First-principles data

hydroxylated m-HfO2(-111) with 2.3 terminal OH, 2.3 bridging OH and 2.3 H2O per nm², surface Hf atom (bonded to 6 O, and to N of the adsorbate; 1.9 Å below the adsorbate-free surface's top heavy atom) beside the adsorbed product of the step O-H* + SiH2(NEt2)2 → O-SiH2(NEt2)* + HNEt2, adsorbed at an areal density of 0.76/nm² by r2SCAN on r2SCAN+rVV10 geometries (remark: the product may have lower forms) -> initial-state Bader charge of Hf (no core hole) 2.66 e, Hf Bader charge (core-hole state, incl. hole charge) 2.77 e